Computed values

crystal & case & theory & remark & mean static permittivity (at fixed strain) & lowest principal static permittivity (at fixed strain) & middle principal static permittivity (at fixed strain) & highest principal static permittivity (at fixed strain) \\
\hline
tetragonal HfO2 (P42/nmc) whose cation sites are 3.12% La and 3.12% Sc and whose O sites are 1.56% vacant for charge compensation & 0 GPa, Hf30LaScO63 quasirandom supercell, single configuration & r2SCAN & the same calculation in r2SCAN+rVV10 missed its lab check; the tetragonal cell is distorted, and is tetragonal only on average & 31.0 & 24.3 & 32.5 & 36.3 \\